DFT results

According to DFT-r2SCAN, F on O's site in amorphous InGaZnO4 (at an O site originally bonded to Zn at 1.91 Å, In at 2.16 Å, In at 2.16 Å, In at 2.29 Å, Fermi level at the conduction band minimum, against ½F2 and ½O2) (remark: a learned potential made the glass; not checked against measurements; one site in one model; includes a lasting rearrangement of the glass) has an E^f (q = -1) of 1.40 eV.

At the optB88-vdW//rev-vdW-DF2 level, CH3CH(CH3)C(CH3)CH3 adsorbed on Ru(10-11) (remark: the same calculation in rev-vdW-DF2 missed its lab check) shows a ΔE_form (ref. CH4(g) and H2(g)) of 2.99 eV.

According to RPBE//rev-vdW-DF2, BHN(CH3)2 adsorbed on Mo(111) (remark: the same calculation in rev-vdW-DF2 missed its lab check) has an E_form using BH3, NH3, CH4 and H2 gases as references of 0.12 eV.